We ran r2SCAN on HSE06 geometries on hydrogen in an interstitial position next to hydrogen in an interstitial position in rocksalt MgO (charge +1, spin 1/2, about D2h symmetry, nucleus: Mg with 6 O at 2.03 to 2.14 Å, 2.03 Å from the atom with the most spin, mean of 4 alike) (remark: this charge is never the stable one; the isotropic part lacks core polarization) and found that its isotropic ²⁵Mg hyperfine coupling a is -2.22 MHz and its axial ²⁵Mg hyperfine coupling b (A∥ = a + 2b) is -0.37 MHz.
We ran r2SCAN on HSE06 geometries on Mg on Si's site next to interstitial F in α-quartz SiO2 (P3221) (charge -2, spin 1/2, about C1 symmetry, nucleus: Mg with 4 O at 1.89 to 2.19 Å and 1 F at 2.09 Å, part of the defect, 2.19 Å from the atom with the most spin) (remark: the isotropic part lacks core polarization) and found that its isotropic ²⁵Mg hyperfine coupling a is 1.33 MHz and its axial ²⁵Mg hyperfine coupling b (A∥ = a + 2b) is -0.50 MHz.